First-principles data

Compound  Space group  Case  Method  Remark  Result
cubic BAs  F-43m  interstitial Co  DD-RSH-CAM  a lower state may be missing; a further charge may be stable; this method missed its lab check  highest stable charge q 1 e; lower end of the stable charge-state range 0.00 e
silicon nitride wet-etch step in which water, aided by HF, cleaves the Si-N bond of the model cluster Si(NHSiH$_3$)$_2$F-NHSiH$_3$ in aqueous solution  -  3 added explicit waters, c(etchant) = 1 mol/L, along the associative path  ωB97M-V/C-PCM//B3LYP-D4  this method missed its lab check  ΔG(TS3, Si–N cleavage) vs. separated reactants at 25 °C 34.7 kJ/mol; Gibbs free energy of the product complex relative to the separated reactants at 25 °C -5.8 kJ/mol